First-principles data

Crystal	Case	Functional	Remark	Minimum bond distance r_min(Rh–Rh) [Å]	Longest Rh–Rh bond [Å]	r(Rh_surf–C_ads) [Å]
clean Rh(111)	surface Rh atom (bonded to 9 Rh, and to C of the adsorbate; 0.1 Å above the adsorbate-free surface's top heavy atom; one of 6 alike) beside the adsorbed product of the step Co(C5H5)(CO)* → Co(C5H5)* + CO* (earlier: CoCp(CO)2 dissociates at its bond to CO), 1.01 nm⁻² coverage	r2SCAN+rVV10	may be in another magnetic state; the product may have lower forms	2.65	2.73	2.07